Calculated properties

wurtzite GaN (P6₃mc), Ge_N center, charge +1, spin 1, about C3v symmetry, nucleus: Ga with 3 N at 1.94 Å and 1 Ge at 2.26 Å, 2.26 Å from the atom with the most spin by DD-PBE0 on HSE06 geometries => nuclear quadrupole coupling constant (NQCC) of gallium-69 -1.56 MHz, integrated spin magnetization in the atom's Voronoi volume 0.000 electrons
InGaZnO4 (P2/m), Zn on Ga's site, Ga and Zn ordered in rows, charge 0, spin 1/2, about Cs symmetry, nucleus: Ga with 5 O at 1.88 to 2.00 Å, 1.94 Å from the atom with the most spin by PBEsol on HSE06 geometries => nuclear quadrupole coupling constant (NQCC) of gallium-69 16.1 MHz, integrated spin magnetization in the atom's Voronoi volume -0.005 electrons
beta-Ga2O3 (C2/m), interstitial N, charge +2, spin 1/2, about C1 symmetry, nucleus: Ga with 4 O at 1.83 to 1.89 Å, 2.86 Å from the atom with the most spin by DD-PBE0 on HSE06 geometries => nuclear quadrupole coupling constant (NQCC) of gallium-69 14.6 MHz, integrated spin magnetization in the atom's Voronoi volume 0.003 electrons
α-quartz SiO₂, (C_O–Ga_Si) defect complex, charge -1, spin 1, about C1 symmetry, nucleus: Ga with 3 O at 1.81 to 1.82 Å and 1 C at 1.89 Å, part of the defect, 1.89 Å from the atom with the most spin by PBEsol on HSE06 geometries => nuclear quadrupole coupling constant (NQCC) of gallium-69 -26.9 MHz, integrated spin magnetization in the atom's Voronoi volume 0.032 electrons